DFT results

Within PBEsol, ordered YTa0.5Nb0.5O4 in P2, No. 3 (1/1 SL) is found to have an average distance from Nb to its 4 nearest neighbors of 1.915 Å and an average distance from Ta to its 4 nearest neighbors of 1.927 Å.